Simulation summary

We ran DFT-r2SCAN on tetragonal Ni2CeP2 in I4/mmm, tetragonal and found that its calculated electronic band gap is 0.00 eV.
We ran r²SCAN+rVV10 on orthorhombic ZnCdK4S4 in Pccm, orthorhombic and found that its formation energy from the elements is -1.22 eV per atom.
We ran r²SCAN+rVV10 on triclinic Al3AgS5 in P1, triclinic and found that its formation energy from the elements is -1.07 eV per atom.
When tetragonal Gd2CO in I4_1/amd, tetragonal is calculated with DFT-PBE, the crystal density is 8.88 g cm⁻³, the energy relative to the most stable decomposition products is -45 meV per atom, the atomization energy per atom is 6.23 eV per atom and the electronic density of states at the Fermi level N(EF) is 0.10 per eV per atom.